{"compound": "alpha-Al2O3", "space_group": "R-3c", "system": "Mg on Al's site next to N on O's site, charge -1, spin 1/2, about C1 symmetry, nucleus: Mg with 5 O at 1.93 to 2.12 Å and 1 N at 2.18 Å, part of the defect, 2.18 Å from the atom with the most spin", "method": "HSE06 hybrid DFT", "remark": "the isotropic part lacks core polarization", "smallest-magnitude principal value of the ²⁵Mg hyperfine tensor [MHz]": -2.22, "principal value of A(²⁵Mg) with the second-largest magnitude [MHz]": -2.24, "²⁵Mg HFC principal component Aii (largest in magnitude) [MHz]": -6.08}
{"compound": "α-cristobalite SiO₂(101) surface with 4.9 single silanol groups per nm²", "system": "band of the O-H stretch of weakly hydrogen-bonded OH bonded to Si (the higher in wavenumber of 2 such; 2 modes per cell) at the reacting site before the step Ge-O-H* + HfCl4 → Ge-O-HfCl3* + HCl (earlier: GeCl4 binds at O-H and loses Cl as HCl, then H2O replaces the grafted group's Cl with OH, releasing HCl (three times)), 1.6 nm² cell", "method": "rev-vdW-DF2", "remark": "such values missed their lab check in r2SCAN+rVV10", "harmonic band position averaged over modes with intensities as weights [cm^-1]": 3626}
{"compound": "amorphous InGaZnO4 (cooled at 3 K/ps)", "system": "O atom (bonded to 2 In and 1 Ga; 2.87 Å from the defect) at interstitial H (charge +1; as a hydroxyl; nearest metals Ga at 2.5 Å, In at 2.7 Å, Ga at 2.9 Å, In at 3.1 Å and Zn at 3.1 Å)", "method": "r2SCAN meta-GGA", "remark": "such values missed their lab check; a learned potential made the glass", "¹⁷O quadrupolar coupling constant C_Q [MHz]": 5.17, "EFG tensor asymmetry": 0.25}
{"compound": "amorphous Ga-Zn-O with Ga:Zn = 2:1", "system": "O atom (neighbours Ga at 1.90 Å (which has 5 O), Zn at 1.90 Å (4 O), Zn at 1.95 Å (4 O)), defect-free, quenched sample 2, 1 eV broadening, energy scale calibrated to ZnO's measured peak", "method": "LAK with a full core hole on r2SCAN geometries", "remark": "such values missed their lab check; a learned potential made the glass", "O K-edge onset energy (σ = 0.25 Mb) [eV]": 531.81, "intensity-weighted mean energy of the O K-edge absorption (528–548 eV) [eV]": 538.49, "1st peak energy in O K-XANES (of 3 peaks) [eV]": 535.1, "hν at the 2nd of 3 O K-edge absorption maxima [eV]": 538.7, "photon energy at the 3rd of 3 O K-edge absorption maxima [eV]": 544.8}
{"compound": "*CH₃CH₂OH → *CH₃CH₂O + *H on CH₂CHCH₂*-precovered Ru(0001), 2.9 CH₂CHCH₂* nm⁻²", "system": "1.02 nm² cell", "method": "optB88-vdW//rev-vdW-DF2", "remark": "the same calculation in rev-vdW-DF2 missed its lab check on clean surfaces' barriers; it binds differently on the clean surface", "transition-state energy relative to that on the clean surface, both referenced to the gas phase [eV]": -0.15}
{"compound": "aqueous conversion of [Zr(C3H4O3)(H2O)6]²⁺ (square antiprismatic, singlet, ligand bound by 1 alcohol O and 1 carboxyl O) to [Zr(C3H5O3)(OH)(H2O)5]²⁺ (dodecahedral, singlet, ligand bound by 1 alcohol OH and 1 carboxyl O, protonated at coordinated alcohol O)", "system": "balanced by liquid water; ligand, in any protonation state: L-lactate", "method": "ωB97M-V/SMD//B3LYP-D4 with no outer waters", "remark": "not checked against measurements", "standard Gibbs free energy change at 25 °C [kJ/mol]": 7.4}
{"compound": "a shorted capacitor of wurtzite Zn0.67Mg0.33O (0001) between Zr-ended ZrN(111) electrodes", "system": "8 cation planes thick, ordered alloy with zigzag chains of the rarer cation, rock-salt ZrN strained to fit the film, single domain, planes counted from the interface that the polarization points away from", "method": "r2SCAN+rVV10", "remark": "not checked against measurements; an interface reacted", "electronic density of states D(EF) in cation layer 7 [per eV per cation]": 0.0064, "electronic density of states D(EF) in cation layer 8 [per eV per cation]": 0.015}
{"compound": "monoclinic hafnium(IV) oxide", "space_group": "P2₁/c, No. 14", "system": "pair made of an In dopant on a Hf site and a F dopant on an O site (InHf–FO), charge -1, spin 1/2, on the O site with 3 Hf at a mean 2.08 Å, about C1 symmetry, nucleus: O with 2 Hf at 2.01 to 2.02 Å and 1 In at 2.29 Å, 2.29 Å from the atom with the most spin", "method": "r2SCAN on HSE06 geometries", "remark": "this charge is never the stable one; in a test radical the isotropic part was over 25% off the all-electron value", "isotropic hyperfine parameter a for ¹⁷O [MHz]": -37.8, "¹⁷O anisotropic hfi parameter (A∥ − a)/2 [MHz]": -4.49}
{"compound": "β-Ga₂O₃(010) surface without terminating groups", "system": "etch step CH3F(g) → CH3 (on 1 O) + F (on 2 Ga), with the surface's Ga-O parted (CH3F breaking its C-F bond), 1.37 nm² cell", "method": "r2SCAN+rVV10", "remark": "the surface is metastable, as it has a lower form; charges from the smooth valence density", "total Bader charge of the gas-derived atoms at the transition state [e]": -0.08, "summed Bader partial charge of the atoms supplied by the gas (after reaction, before product desorption) [e]": -0.15}
{"compound": "MgO", "space_group": "Fm-3m", "system": "Ga on Mg's site next to Li on Mg's site, charge -1, spin 1/2, about C2v symmetry, nucleus: O with 1 Ga at 2.03 Å, 4 Mg at 2.07 to 2.10 Å and 1 Li at 2.21 Å, 2.03 Å from the atom with the most spin, mean of 2 alike", "method": "HSE06 hybrid DFT", "remark": "this charge is never the stable one", "isotropic hyperfine parameter a for ¹⁷O [MHz]": -106, "¹⁷O anisotropic hfi parameter (A∥ − a)/2 [MHz]": -10.1, "electric quadrupole interaction constant eQV_zz/h of O-17 [MHz]": -2.18, "asymmetry parameter of the electric-field-gradient (EFG) tensor": 0.45, "∫(ρ↑ − ρ↓) dV over the atom's Voronoi cell [electrons]": 0.066, "s-projected spin magnetization within the atom's PAW sphere [electrons]": 0.011}
{"compound": "monoclinic zirconium(IV) oxide", "system": "Ni dopant on a Zr site (NiZr), charge +1, spin 1/2, about C1 symmetry, nucleus: O with 1 Ni at 1.87 Å and 3 Zr at 2.19 to 2.32 Å, 3.8 Å from the atom with the most spin", "method": "HSE06 hybrid DFT", "remark": "a lower, rearranged state exists", "isotropic hyperfine parameter a for ¹⁷O [MHz]": 5.77, "¹⁷O anisotropic hfi parameter (A∥ − a)/2 [MHz]": 2.12, "electric quadrupole interaction constant eQV_zz/h of O-17 [MHz]": -7.53, "asymmetry parameter of the electric-field-gradient (EFG) tensor": 0.13, "∫(ρ↑ − ρ↓) dV over the atom's Voronoi cell [electrons]": -0.013, "s-projected spin magnetization within the atom's PAW sphere [electrons]": -0.001}
{"compound": "W2C", "space_group": "P-31m", "system": "interstitial V", "method": "r2SCAN meta-GGA", "remark": "not checked against measurements", "dissolution energy of V, referenced to bulk V [eV]": 3.85}
{"compound": "reaction CH₂* → CH* + H* on Si-terminated MnP-type RhSi(011) (axes b < a < c) precovered with 12.6 Si per nm²", "system": "1.58 nm² cell", "method": "r2SCAN+rVV10//rev-vdW-DF2", "remark": "the same calculation in rev-vdW-DF2 missed its lab check on clean surfaces' barriers; the search may have missed a lower arrangement of the layer", "forward barrier Ea,fwd, referenced to the adsorbed reactant [eV]": 1.48, "reverse activation barrier from the separately adsorbed products [eV]": 2.03, "transition-state energy relative to that on the clean surface, both referenced to the gas phase [eV]": -0.77}
{"compound": "a-InGaZnO (In:Ga:Zn = 2:3:1)", "system": "In atom (bonded to 6 O; 3.28 Å from the defect) at an O vacancy (charge 0; the missing O was bonded to 1 In, 1 Ga and 2 Zn; nearest metals Ga at 1.3 Å, Zn at 1.8 Å, Zn at 1.9 Å, In at 2.4 Å and In at 3.3 Å)", "method": "HSE06 on r2SCAN geometries", "remark": "such values missed their lab check, which had only other elements; a learned potential made the glass", "¹¹⁵In quadrupolar coupling constant C_Q [MHz]": 90}
{"compound": "scission of the Si–O bond of Si(CH₂NH₂)(OH)₂-OSiH₃, a cluster model of a low-κ film or a silane monolayer, by HF together with H₃O⁺ in water", "system": "3 further explicit waters, etchant at 1 mol/L, its parts already together, associative path", "method": "ωB97M-V/SMD//B3LYP-D4", "remark": "this method missed its lab check; the change with temperature is unreliable", "Gibbs energy of activation at 80 °C taken as the largest increase from the reactants or any preceding minimum [kJ/mol]": 28.2, "log10 k (Eyring, per bond, k in s⁻¹, 80 °C, 1 M preassociated etchant)": 8.7}
{"compound": "In₄AsP₃", "space_group": "P4̄3m, No. 215", "system": "I dopant on a P site (IP), an ordered alloy, with the pure elements as reservoirs", "method": "r2SCAN+rVV10 with HSE06 band edges", "remark": "not converged with the cell's size; not checked against measurements", "formation energy (EF = Eg/2) [eV]": 0.52, "equilibrium charge state for a mid-gap Fermi level [e]": 2}
{"compound": "bare TiN(100)", "system": "ordered monolayer of the thiol C11H25NS (R-SH → RS* + ½ H2, R = 11-aminoundecyl), 3.74 molecules per nm², 1 per cell", "method": "BEEF-vdW on rev-vdW-DF2 geometries", "remark": "not checked against measurements", "ΔE_rxn per molecule (vs uncoated surface + gas, negative if favourable) [eV]": -1.34, "work function Φ of the uncoated substrate [eV]": 3.15}
{"compound": "excess Fe atom dissolved in fluorosilicate glass (SiOF) at 7% F", "system": "charge +3, Fermi level at mid-gap, mean over cells' lowest sites", "method": "PBEsol on r2SCAN geometries", "remark": "not checked against measurements; the glass is a bond-switching model", "dissolution energy relative to bulk Fe [eV]": 8.74, "solution energy relative to a free Fe atom [eV]": 3.08}
{"compound": "amorphous In-Zn-O with In:Zn = 1:5", "system": "O atom (neighbours Zn at 1.97 Å (which has 4 O), In at 2.07 Å (5 O), Zn at 2.08 Å (5 O)), defect-free, quenched sample 6", "method": "HSE06 ΔSCF on r2SCAN geometries", "remark": "not checked against measurements; a learned potential made the glass", "EB(O 1s) − ⟨EB(O 1s, defect-free film)⟩ [eV]": -0.51}
{"compound": "3C-SiC (F-43m) containing 1.5×10²¹ cm⁻³ of substitutional Mg_Si (3.12% of the Si sublattice)", "system": "periodic array of neutral dopants, at the undoped r2SCAN lattice, no spin-orbit coupling", "method": "HSE06 on r2SCAN geometries", "remark": "not checked against measurements; the valence band edge is ill-defined", "doping-induced shift of the lowest level of the split valence band edge (minority spin) [eV]": -0.209, "spectral weight of the lowest-energy component of the split valence band maximum in the minority-spin channel [%]": 70, "doping-induced shift of the second-lowest level of the split valence band edge (minority spin) [eV]": 0.976, "minority-spin spectral weight carried by the second-lowest level arising from the splitting of the valence band maximum (VBM) [%]": 28}
{"compound": "amorphous Ga-Zn-O with Ga:Zn = 1:2", "system": "Zn atom (bonded to 5 O; 3.94 Å from the defect) at an O vacancy (charge 0; the missing O was bonded to 1 Ga and 3 Zn; nearest metals Ga at 1.4 Å, Zn at 1.6 Å, Zn at 2.2 Å, Zn at 2.3 Å and Zn at 3.2 Å)", "method": "HSE06 on r2SCAN geometries", "remark": "such values missed their lab check; a learned potential made the glass", "⁶⁷Zn quadrupolar coupling constant C_Q [MHz]": 26.1}
{"compound": "(001)-oriented polar orthorhombic Hf₀.₅Zr₀.₅O₂ (space group Pca2_1) between short-circuited (110)-oriented silver electrodes", "system": "8 cation planes thick, ordered alloy, fcc Ag strained to fit the film, abrupt single-domain model, polarization counted from cubic fluorite", "method": "TASK on r2SCAN+rVV10 geometries", "remark": "not checked against measurements; the electrode is strained by up to 6.8%; an electrode reconstructed", "internal electric field along the film normal (positive along the polarization) [MV/cm]": -2.9}
{"compound": "Al3Y", "space_group": "P63/mmc", "system": "interstitial N next to a vacancy of Y, in a hole beside the vacant site", "method": "RPBE", "remark": "not checked against measurements", "formation energy relative to that of another arrangement of the same pair [eV]": -0.20, "relative formation energy of N (most stable site = 0) under extreme Al-rich conditions, at which a native defect forms at no energy cost [eV]": 0.30, "relative formation energy of N (most stable site = 0) under extreme Y-rich conditions, at which a native defect forms at no energy cost [eV]": 3.37, "formation energy above that of the most favorable N site, for chemical potentials at the middle of their allowed range [eV]": 1.84}
{"compound": "uncovered hexagonal La₂O₃(0001)", "system": "gain peak (mostly the antisymmetric deformation of CH3 bonded to Si; the lower in wavenumber of 2 such) in the infrared difference spectrum (after less before, reacting groups only, field normal to the surface, 20 cm-1 line width) of the step SiMe3(NMe2) → SiMe3* + NMe2*, 1.2 nm² cell", "method": "r2SCAN+rVV10", "remark": "such values missed their lab check in r2SCAN+rVV10; the product may have lower forms", "ω_harm [cm^-1]": 1430}
{"compound": "wurtzite zinc monoxide", "space_group": "P6₃mc, No. 186", "system": "pair made of a Na dopant on a Zn site and a Cu dopant on a Zn site (NaZn–CuZn), charge -1, Cs symmetry", "method": "r2SCAN meta-GGA", "mean separation of the defect's sodium atom from 4 neighbouring oxygen atoms [angstrom]": 2.192, "total spin magnetic moment [μ_B]": 1}
{"compound": "amorphous In-Ga-O with In:Ga = 1:5", "system": "O atom (bonded to 1 In and 2 Ga; 3.34 Å from the defect) at interstitial H (charge +1; as a hydroxyl; nearest metals Ga at 2.3 Å, In at 2.4 Å, Ga at 2.5 Å, In at 2.7 Å and Ga at 2.8 Å)", "method": "HSE06 on r2SCAN geometries", "remark": "such values missed their lab check; a learned potential made the glass", "¹⁷O quadrupolar coupling constant C_Q [MHz]": 4.04}
{"compound": "Zn₄SeS₃", "space_group": "P4̄3m, No. 215", "system": "Nb dopant on a Zn site (NbZn), an ordered alloy", "method": "DD-RSH-CAM", "shortest Nb–S bond length, q = 0 [angstrom]": 2.40, "off-center displacement of Nb (charge state 0) [angstrom]": 0.35, "shortest Nb–S bond length, q = -1 [angstrom]": 2.46, "off-center displacement of Nb (charge state -1) [angstrom]": 0.51}
{"compound": "wurtzite aluminium nitride", "system": "pair made of an Y dopant on an Al site and a Hf dopant on an Al site (YAl–HfAl), charge -1, spin 1, about Cs symmetry, nucleus: Al with 4 N at 1.82 to 1.90 Å, 5.47 Å from the atom with the most spin, mean of 2 alike", "method": "DD-PBE0 on HSE06 geometries", "∫(ρ↑ − ρ↓) dV over the atom's Voronoi cell [electrons]": 0.008}
{"compound": "Ge(100)-p(2×2) (clean, buckled dimers)", "system": "N atom (in C6H18HfN3; bonded to 2 C, and to Ge of the surface) of the adsorbed product of the step Hf(NMe2)3* → Hf(NMe2)2* + NMe2* (earlier: Hf(NMe2)4 dissociates at its bond to NMe2), coverage 0.78 per nm²", "method": "r2SCAN ΔSCF on r2SCAN+rVV10 geometries", "remark": "its lab check passed, but had no case like this; the product may have lower forms", "N 1s core ionization energy (relative to the vacuum level of the surface with no adsorbate, calibrated using one experimental peak) [eV]": 403.14}
{"compound": "rock salt Al0.75Sc0.25N with Si on 2.08% of the cation sites and C on 2.08% of the anion sites", "system": "stress-free, one quasi-random Al35Sc12SiCN47 cell", "method": "DFT-LDA", "remark": "not checked against measurements", "unit-cell dimension a [angstrom]": 4.138}
{"compound": "β-Si₃N₄(0001) terminated with 6.0 NH₂ and 6.0 NH groups per nm²", "system": "reaction N-Ta(NMe2)4* + N2H4 → N-Ta(NMe2)3(NHNH2)* + HNMe2 (co-reactant's ligand exchange; following N-H* + Ta(NMe2)5 → N-Ta(NMe2)4* + HNMe2; the grafted Ta is bonded to one NH of the surface), 1.50 nm² cell", "method": "RPBE//r2SCAN+rVV10", "remark": "not checked against measurements", "reactant adsorption energy (negative if bound) [eV]": 0.19, "energy of the separated products relative to the separated reactants [eV]": 0.31, "E(separated products) − E(separated reactants) at the best site found [eV]": -0.67, "net energy change for adsorption plus surface reaction, starting from separated reactants and excluding product desorption [eV]": 1.27, "energy change on desorption of the product molecule (adsorbed → gas) [eV]": -0.96}
{"compound": "Si(100)-2×1 surface with one NH₂ and one H per dimer and all NH₂ groups aligned on one side of the row", "system": "reaction N-H* + ZrCp(NMe2)3 → N-Zr(C5H5)(NMe2)2* + HNMe2 (first ligand exchange), 1.18 nm² cell", "method": "r2SCAN+rVV10", "change in the slab's outward dipole per supercell on going from the initial surface to the saddle point [e Å]": 0.21, "TS partial charge on the reacting H atom (Hirshfeld partitioning) [e]": 0.05, "TS partial charge on the reacting Zr atom (Hirshfeld partitioning) [e]": 0.92, "post-step minus pre-step surface dipole moment per cell (outward positive, any released gas excluded) [e Å]": 0.30}